{"compound": "TlCaHgBr5", "space_group": "C2/c", "method": "r²SCAN+rVV10", "mean energy of the filled bromine 4p states measured from the valence band edge [eV]": -1.31}
{"compound": "RaLuAgS3", "space_group": "C2/m, monoclinic", "method": "DFT (r2SCAN)", "mean energy of the filled sulfur 3p states measured from the valence band edge [eV]": -2.56}
{"compound": "ordered GaAs0.25P0.75", "space_group": "P-43m, cubic", "method": "DFT (r2SCAN)", "mean energy of the filled arsenic 4p states measured from the valence band edge [eV]": -2.84, "3p orbital population per P atom (occupied states)": 3.7, "mean energy of the filled phosphorus 3p states measured from the valence band edge [eV]": -3.18}
{"compound": "K2Na3TlBr6", "space_group": "C2/m", "method": "r²SCAN+rVV10", "mean energy of the filled bromine 4p states measured from the valence band edge [eV]": -1.58}
{"compound": "BaYCuTe3", "space_group": "P2_1/m, monoclinic", "method": "r²SCAN+rVV10", "mean energy of the filled tellurium 5s states measured from the valence band edge [eV]": -11.03, "5p orbital population per Te atom (occupied states)": 4.9, "mean energy of the filled tellurium 5p states measured from the valence band edge [eV]": -2.66}
{"compound": "CsAgThS3", "space_group": "Cmcm", "method": "r²SCAN+rVV10", "mean energy of the filled thorium 5f states measured from the valence band edge [eV]": -1.12, "3p orbital population per S atom (occupied states)": 4.8, "mean energy of the filled sulfur 3p states measured from the valence band edge [eV]": -1.81}
{"compound": "EuHI", "space_group": "P4/nmm, tetragonal", "method": "r²SCAN+rVV10", "mean energy of the filled iodine 5p states measured from the valence band edge [eV]": -4.19}
{"compound": "Cs2PbZnCl6", "space_group": "Fm-3m", "method": "r²SCAN+rVV10", "mean energy of the filled zinc 3d states measured from the valence band edge [eV]": -5.73, "3p orbital population per Cl atom (occupied states)": 5.6, "mean energy of the filled chlorine 3p states measured from the valence band edge [eV]": -2.04}
{"compound": "Cs3UCl8", "space_group": "P6_3mc, hexagonal", "method": "r²SCAN+U", "mean energy of the filled chlorine 3p states measured from the valence band edge [eV]": -1.46}
{"compound": "K2Pd3ThS6", "space_group": "Fmmm, orthorhombic", "method": "r²SCAN+rVV10", "mean energy of the filled thorium 5f states measured from the valence band edge [eV]": -1.53, "3p orbital population per S atom (occupied states)": 4.6, "mean energy of the filled sulfur 3p states measured from the valence band edge [eV]": -2.48}
{"compound": "MnGeI4", "space_group": "C2/m, monoclinic", "method": "r²SCAN+U+rVV10", "mean energy of the filled iodine 5p states measured from the valence band edge [eV]": -2.20}
{"compound": "KLuSe2", "space_group": "R-3m, rhombohedral", "method": "r²SCAN+rVV10", "mean energy of the filled selenium 4p states measured from the valence band edge [eV]": -1.79}